- cubic VW (Fd3̄m), +1.5% biaxial strain in the (111) plane: r2SCAN+SOC volume 14.8 Å³ per atom
- trigonal Ca₃Cd₂ (P3̄m1), on the lattice of Ca3Ag2: WC density of states within about 0.2 eV of the Fermi level 0.721 states/eV per atom
- tetragonal MnBeZn₂O₄ (I4̄2m), on the lattice of MgBeZn2O4: PBE0 (remark: without LO-TO splitting) top optical phonon 689 cm⁻¹
- cubic MgTiRhAl (F4̄3m): r2SCAN meta-GGA (remark: without LO-TO splitting) top optical phonon 370 cm⁻¹
- tetragonal NaAgGa₂Te₄ (I4̄), -2.25% biaxial strain in the (001) plane: PET-OMat-S (machine-learned potential) lowest optical phonon at the zone centre (negative if imaginary) 24.12 cm⁻¹
- hexagonal Ni₂InSb (P6̄m2): HSE06 hybrid DFT lowest optical phonon at the zone centre (negative if imaginary) 129.6 cm⁻¹
- Ge2AlTaO6 (R-3m): r2SCAN meta-GGA mean electron mass 0.58 electron masses
- monoclinic AuCd₂InSe₄ (Cm): r2SCAN meta-GGA mean distance from the Au site to its 4 nearest neighbours 2.700 Å